We ran DFT-PBEsol on orthorhombic W2RuCo5 (Amm2) (uniaxial strain ∥ [010]: -3%) and found that its electronic density of states near the Fermi level (within about 0.2 eV) is 0.879 states/eV per atom, its E_strained − E_unstrained is 16.27 meV atom⁻¹ and its stress along the uniaxial loading direction (positive for tension) is -15.41 GPa.